Task: estimate the a model fitted to full electron-phonon transport (PBEsol, on bands fitted to HSE06's) result for AsB2P in No. 122 (carriers: electrons).
Answer: optimized power factor S²σ for electron doping (directional mean, model calibrated on full matrix elements) 120 μW/(cm K²)

Task: estimate the SCAN result for CuGeSi3 in No. 164.
Answer: formation enthalpy 0.02 eV per atom

Task: estimate the r²SCAN0 result for Hf3K2O8 in No. 2.
Answer: formation enthalpy -2.98 eV per atom

Q: What does r²SCAN+U give for BiO6VW in No. 33?
A: The formation enthalpy is -2.12 eV per atom.